Simulation summary

the reaction RuCl(CO)3* → RuCl(CO)2* + CO* on Al/Ru-terminated RuAl(110) was studied in optB88-vdW//rev-vdW-DF2 (remark: this method puts whole depositions too far uphill), where its reaction energy for separately adsorbed reactants and products equals -0.15 eV.

the reaction SiH2Cl2* → SiH2Cl* + Cl* on Si-terminated MnP-type RhSi(011) (axes b < a < c) precovered with 4.4 CH2CHCH2 per nm² (1.58 nm² of surface per periodic cell) was studied in RPBE//rev-vdW-DF2 (remark: not checked against measurements; the layer rearranges into a higher form than its reference, and a lower one may exist), where its reaction energy for separately adsorbed reactants and products equals 1.12 eV.